Calculated properties

* 2H-MoSe2 [P6_3/mmc], Bi dopant on a Mo site: DD-RSH-CAM shortest Bi–Se separation, defect charge +1 2.72 Å, magnitude of the Bi displacement from its lattice site for defect charge +1 0.06 Å, shortest Bi–Se separation, defect charge 0 2.71 Å, magnitude of the Bi displacement from its lattice site for defect charge 0 0.18 Å, shortest Bi–Se separation, defect charge -1 2.72 Å, magnitude of the Bi displacement from its lattice site for defect charge -1 0.24 Å
* third transition state in the aqueous cleavage of the Si-B bond of SiF3-BH3⁻ (a cluster model of boron-doped silicon) by F⁻, 3 further explicit waters, etchant at 1 mol/L, associative path; at this point: Si-F forms and Si-B breaks: B3LYP-D4/C-PCM (remark: continuum solvation is poor at so high a charge) interatomic distance r(Si-B) for the bond to the departing group 2.604 Å, imaginary frequency (absolute value) 105 cm-1, forming Si–F bond distance 2.866 Å, forming bond–leaving group bond angle 79 °